Computed values

Compound & Space group & System & Theory & Remark & Result \\
\hline
cubic lead titanate & Pm3̄m & hole transport & HSE06 + spin-orbit coupling & - & Seebeck coefficient S at room temperature and doping concentration 1e+18 cm⁻³ 496 μV K⁻¹; Seebeck coefficient S at room temperature and doping concentration 1e+19 cm⁻³ 301 μV K⁻¹; Seebeck coefficient S at room temperature and doping concentration 1e+20 cm⁻³ 126 μV K⁻¹; Seebeck coefficient S at room temperature and doping concentration 1e+21 cm⁻³ 34 μV K⁻¹ \\
tetragonal Bi₂DyO₄I & P4/mmm & hole transport & HSE06 & - & Seebeck coefficient S at room temperature and doping concentration 1e+18 cm⁻³ 600 μV K⁻¹; Seebeck coefficient S at room temperature and doping concentration 1e+19 cm⁻³ 401 μV K⁻¹; Seebeck coefficient S at room temperature and doping concentration 1e+20 cm⁻³ 204 μV K⁻¹; Seebeck coefficient S at room temperature and doping concentration 1e+21 cm⁻³ 51 μV K⁻¹ \\
orthorhombic AuCdCsS₂ & Cmme & hole transport & r2SCAN + spin-orbit coupling & - & Seebeck coefficient S at room temperature and doping concentration 1e+18 cm⁻³ 538 μV K⁻¹; Seebeck coefficient S at room temperature and doping concentration 1e+19 cm⁻³ 345 μV K⁻¹; Seebeck coefficient S at room temperature and doping concentration 1e+20 cm⁻³ 185 μV K⁻¹; Seebeck coefficient S at room temperature and doping concentration 1e+21 cm⁻³ 76 μV K⁻¹ \\
orthorhombic cesium permanganate & Pnma & hole transport & r2SCAN + spin-orbit coupling & The holes are so heavy that they may hop rather than move in bands, which the calculation assumes & Seebeck coefficient S at room temperature and doping concentration 1e+18 cm⁻³ 814 μV K⁻¹; Seebeck coefficient S at room temperature and doping concentration 1e+19 cm⁻³ 616 μV K⁻¹; Seebeck coefficient S at room temperature and doping concentration 1e+20 cm⁻³ 418 μV K⁻¹; Seebeck coefficient S at room temperature and doping concentration 1e+21 cm⁻³ 224 μV K⁻¹ \\
tetragonal BeMgTe₂ & P4̄m2 & n-type carriers & HSE06 + spin-orbit coupling & - & Seebeck coefficient S at room temperature and doping concentration 1e+18 cm⁻³ -512 μV K⁻¹; Seebeck coefficient S at room temperature and doping concentration 1e+19 cm⁻³ -320 μV K⁻¹; Seebeck coefficient S at room temperature and doping concentration 1e+20 cm⁻³ -148 μV K⁻¹; Seebeck coefficient S at room temperature and doping concentration 1e+21 cm⁻³ -40 μV K⁻¹ \\
Ba2SrHf2O7 & I4/mmm & holes & r2SCAN + spin-orbit coupling & - & Seebeck coefficient S at room temperature and doping concentration 1e+18 cm⁻³ 775 μV K⁻¹; Seebeck coefficient S at room temperature and doping concentration 1e+19 cm⁻³ 576 μV K⁻¹; Seebeck coefficient S at room temperature and doping concentration 1e+20 cm⁻³ 379 μV K⁻¹; Seebeck coefficient S at room temperature and doping concentration 1e+21 cm⁻³ 189 μV K⁻¹ \\
tetragonal MoNaKO₂F₄ & P4/nmm & n-type carriers & r2SCAN + spin-orbit coupling & The electrons are so heavy that they may hop rather than move in bands, which the calculation assumes & Seebeck coefficient S at room temperature and doping concentration 1e+18 cm⁻³ -779 μV K⁻¹; Seebeck coefficient S at room temperature and doping concentration 1e+19 cm⁻³ -581 μV K⁻¹; Seebeck coefficient S at room temperature and doping concentration 1e+20 cm⁻³ -382 μV K⁻¹; Seebeck coefficient S at room temperature and doping concentration 1e+21 cm⁻³ -183 μV K⁻¹ \\
rhombohedral Sr₆YGaB₆O₁₈ & R3̄ & hole transport & HSE06 + spin-orbit coupling & The holes are so heavy that they may hop rather than move in bands, which the calculation assumes & Seebeck coefficient S at room temperature and doping concentration 1e+18 cm⁻³ 807 μV K⁻¹; Seebeck coefficient S at room temperature and doping concentration 1e+19 cm⁻³ 609 μV K⁻¹; Seebeck coefficient S at room temperature and doping concentration 1e+20 cm⁻³ 411 μV K⁻¹; Seebeck coefficient S at room temperature and doping concentration 1e+21 cm⁻³ 215 μV K⁻¹ \\
rock-salt PrN & Fm-3m & electrons & r2SCAN + spin-orbit coupling & The undoped crystal's own electrons and holes change the coefficient by 10 μV/K or more up to 10¹⁹ per cm³ at 300 K, up to 10¹⁹ at 600 K and up to 10²⁰ at 900 K, and the second set's often at heavier doping and lower temperature too. Those values hang on the gap, and on giving electrons and holes the same relaxation time. r2SCAN usually makes a gap too narrow. In the DFT code and without spin-orbit coupling, HSE06 gives these bands a gap of 0.54 eV & Seebeck coefficient S at room temperature and doping concentration 1e+18 cm⁻³ -104 μV K⁻¹; Seebeck coefficient S at room temperature and doping concentration 1e+19 cm⁻³ -140 μV K⁻¹; Seebeck coefficient S at room temperature and doping concentration 1e+20 cm⁻³ -59 μV K⁻¹ \\
triclinic C₁₈H₂₆K₂N₂O₄S₄ & P1̄ & hole transport & r2SCAN + spin-orbit coupling & The holes are so heavy that they may hop rather than move in bands, which the calculation assumes & Seebeck coefficient S at room temperature and doping concentration 1e+18 cm⁻³ 689 μV K⁻¹; Seebeck coefficient S at room temperature and doping concentration 1e+19 cm⁻³ 491 μV K⁻¹; Seebeck coefficient S at room temperature and doping concentration 1e+20 cm⁻³ 291 μV K⁻¹; Seebeck coefficient S at room temperature and doping concentration 1e+21 cm⁻³ 79 μV K⁻¹ \\
CsAlSiO4 & Pna21 & holes & r2SCAN + spin-orbit coupling & - & Seebeck coefficient S at room temperature and doping concentration 1e+18 cm⁻³ 737 μV K⁻¹; Seebeck coefficient S at room temperature and doping concentration 1e+19 cm⁻³ 539 μV K⁻¹; Seebeck coefficient S at room temperature and doping concentration 1e+20 cm⁻³ 344 μV K⁻¹; Seebeck coefficient S at room temperature and doping concentration 1e+21 cm⁻³ 163 μV K⁻¹ \\
stannite-type copper cadmium tin sulfide & - & n-type carriers & HSE06 + spin-orbit coupling & - & Seebeck coefficient S at room temperature and doping concentration 1e+18 cm⁻³ -257 μV K⁻¹; Seebeck coefficient S at room temperature and doping concentration 1e+19 cm⁻³ -97 μV K⁻¹; Seebeck coefficient S at room temperature and doping concentration 1e+20 cm⁻³ -28 μV K⁻¹ \\
Sc2Te3 & Fddd & electrons & HSE06 + spin-orbit coupling & - & Seebeck coefficient S at room temperature and doping concentration 1e+18 cm⁻³ -479 μV K⁻¹; Seebeck coefficient S at room temperature and doping concentration 1e+19 cm⁻³ -294 μV K⁻¹; Seebeck coefficient S at room temperature and doping concentration 1e+20 cm⁻³ -120 μV K⁻¹; Seebeck coefficient S at room temperature and doping concentration 1e+21 cm⁻³ -30 μV K⁻¹ \\
orthorhombic ordered Mg₀.₅Zn₀.₅O & Pmc2₁ & hole transport & r2SCAN + spin-orbit coupling & - & Seebeck coefficient S at room temperature and doping concentration 1e+18 cm⁻³ 707 μV K⁻¹; Seebeck coefficient S at room temperature and doping concentration 1e+19 cm⁻³ 509 μV K⁻¹; Seebeck coefficient S at room temperature and doping concentration 1e+20 cm⁻³ 313 μV K⁻¹; Seebeck coefficient S at room temperature and doping concentration 1e+21 cm⁻³ 137 μV K⁻¹ \\
K2H7P3O9 & P-1 & holes & r2SCAN + spin-orbit coupling & The holes are so heavy that they may hop rather than move in bands, which the calculation assumes & Seebeck coefficient S at room temperature and doping concentration 1e+18 cm⁻³ 775 μV K⁻¹; Seebeck coefficient S at room temperature and doping concentration 1e+19 cm⁻³ 576 μV K⁻¹; Seebeck coefficient S at room temperature and doping concentration 1e+20 cm⁻³ 378 μV K⁻¹; Seebeck coefficient S at room temperature and doping concentration 1e+21 cm⁻³ 176 μV K⁻¹ \\
orthorhombic SnAl₂O₄ & Ama2 & n-type carriers & HSE06 + spin-orbit coupling & - & Seebeck coefficient S at room temperature and doping concentration 1e+18 cm⁻³ -527 μV K⁻¹; Seebeck coefficient S at room temperature and doping concentration 1e+19 cm⁻³ -336 μV K⁻¹; Seebeck coefficient S at room temperature and doping concentration 1e+20 cm⁻³ -179 μV K⁻¹; Seebeck coefficient S at room temperature and doping concentration 1e+21 cm⁻³ -60 μV K⁻¹ \\